DFT (r2SCAN) run on H at an interstitial site in amorphous In-Ga oxide (In:Ga = 3:1 at. ratio), In–H–In bridge in charge state -1, bonds of 1.84 and 2.06 Å, min. H···O separation 2.44 Å (remark: a learned potential made the glass; this method's wavenumbers just missed their lab check) finished: highest harmonic wavenumber of H = 1434 cm-1, Bader charge of H = -0.44 e
LAK on r2SCAN geometries run on a-InGaZnO4 obtained at a quenching rate of 3 K ps⁻¹, O atom (bonded to 3 In and 1 Ga; 3.52 Å from the defect) at interstitial H (charge -1; as a hydroxyl; nearest metals Zn at 2.4 Å, Ga at 2.5 Å, In at 2.6 Å, In at 2.7 Å and Zn at 3.0 Å) (remark: such values missed their lab check; a learned potential made the glass; it may ionize in a larger cell; metals trap two of the electrons, and in HSE06 such forms are almost never as stable as charge +1; includes a lasting rearrangement of the glass) finished: quadrupole coupling C_Q of ¹⁷O = -2.77 MHz
r2SCAN molecular dynamics run on fluorinated monoclinic HfO2(-111), with 18.3 F per nm², one impact of a neutral 5 eV Cl atom, incident along the normal, on a line that passes 1.14 Å from F 1.0 Å above the top and 1.30 Å from Hf 0.5 Å below the top, slab at 0 K, depths below the host's highest atom, negative above it (remark: one trajectory, not a mean) finished: distance from the projectile to its nearest atom (at 1.3 fs) = 3.26 Å, distance from the projectile to its nearest atom (at 13.3 fs) = 2.68 Å, distance from the projectile to its nearest atom (at 25.4 fs) = 2.14 Å, distance from the projectile to its nearest atom (at 36.8 fs) = 1.88 Å, distance from the projectile to its nearest atom (at 39 fs) = 1.88 Å, distance from the projectile to its nearest atom (at 60.8 fs) = 2.34 Å
r2SCAN+rVV10 run on clean Ru(0001) surface, reaction [CHO2]* + HfCp(NMe2)3 → NMe2* + [CHO2]Hf(C5H5)(NMe2)2* (HfCp(NMe2)3 = (cyclopentadienyl)tris(dimethylamido)hafnium) at a full inhibitor layer of HCOOH (bound by HCOOH → CHO2* + ½ H2; 7.6 per nm²), less one molecule per cell,, lateral cell area: 1.57 nm² finished: Bader charge of the reacting Ru atom at the transition state = 0.07 e, Bader charge of the reacting O atom at the transition state = -1.28 e, Bader charge of the reacting Hf atom at the transition state = 2.49 e, Bader charge of the reacting N atom at the transition state = -1.13 e